First-principles data

DFT-LDA run on YGa2AlAs4 (space group Pm) finished: formation energy per atom = -0.41 eV per atom
GGA-PBEsol run on Na2KAlF6 (space group Fm-3m) finished: formation energy per atom = -3.01 eV per atom
rSCAN run on Cs2PbCl3I3 (space group R3m) (remark: doubtful: it includes the strain energy of another functional's geometry) finished: formation energy per atom = -1.32 eV per atom
PET-OMAD-S (machine-learned potential) run on SnGe3Te4 (space group Cm) finished: formation energy per atom = -0.14 eV per atom
GGA-PBEsol run on Re2FeB2 (space group P4/mbm) finished: formation energy per atom = -0.29 eV per atom
GGA-PBEsol run on MgB2Ge2 (space group Pnnm) finished: formation energy per atom = 0.30 eV per atom
GGA-PBEsol run on CdBe5Se6 (space group P3m1) finished: formation energy per atom = -0.69 eV per atom
WC run on 2H-BaMnO3 (space group P63/mmc), spin-polarized, FM (remark: doubtful: it includes the strain energy of another functional's geometry) finished: formation energy per atom = -2.49 eV per atom
PET-OMAD-S (machine-learned potential) run on Hg2BeS2Se (space group I-4m2) finished: formation energy per atom = -0.40 eV per atom
PBEsol+SOC run on 4H-ZnS (space group P63mc) (remark: doubtful: it includes the strain energy of another functional's geometry) finished: formation energy per atom = -0.81 eV per atom [measured: ZnS (cubic, F-43m): formation enthalpy -205.2 kJ/mol (298 K)]
GGA-PBEsol run on ordered Ge0.4Si0.6O2 (space group C2) (remark: doubtful: it includes the strain energy of another functional's geometry) finished: formation energy per atom = -2.37 eV per atom
PET-OMat-S (machine-learned potential) run on CuPbBi2 (space group P4/mmm) finished: formation energy per atom = 0.18 eV per atom
optB88-vdW run on ordered HfSe0.5Te1.5 (space group P3m1) finished: formation energy per atom = -0.85 eV per atom
GGA-PBEsol run on ZnSiP2 (space group R3m) finished: formation energy per atom = -0.19 eV per atom [measured: ZnSiP2 (I-42d): formation enthalpy -123.9 kJ/mol]
DFT-LDA run on ZrTa2IrCo8 (space group Cm) (remark: doubtful: it includes the strain energy of another functional's geometry) finished: formation energy per atom = -0.31 eV per atom
GGA-PBE run on NbSi7C8 (space group P3m1) finished: formation energy per atom = -0.16 eV per atom
r²SCAN+D3(BJ) run on SiC (space group P63/mmc) finished: formation energy per atom = 0.21 eV per atom [measured: SiC (cubic, beta, F-43m): formation enthalpy -65.3 kJ/mol (298.15 K)]
TPSS run on Pb4CGe3 (space group Amm2) (remark: doubtful: it includes the strain energy of another functional's geometry) finished: formation energy per atom = 0.70 eV per atom
GGA-PBEsol run on BiSb3Se2Te4 (space group Cm) finished: formation energy per atom = -0.18 eV per atom
optB88-vdW run on W2MoVS8 (space group Pmm2) (remark: doubtful: it includes the strain energy of another functional's geometry) finished: formation energy per atom = -1.05 eV per atom
GGA-PBEsol run on YSc2InN4 (space group R-3m) finished: formation energy per atom = -1.44 eV per atom
r²SCAN run on Ti4S5Se3 (space group P3m1), P3m1 order with 25% unlike pairs (remark: doubtful: it includes the strain energy of another functional's geometry) finished: formation energy per atom = -1.25 eV per atom
MACE-MPA-0 (machine-learned potential) run on Pb2TiReO6 (space group Fm-3m) finished: formation energy per atom = -1.88 eV per atom
vdW-DF-cx run on SrAg5 (space group P6/mmm) (remark: doubtful: it includes the strain energy of another functional's geometry) finished: formation energy per atom = -0.17 eV per atom